Computed values

Crystal  Space group  Method  Remark  ΔE_mix vs. P4/mmm V2Fe3Al and P4/mmm V2Co3Al [meV per atom]
V4FeCo5Al2  I4/mmm  AM05  doubtful: it includes the strain energy of another functional's geometry  -3.088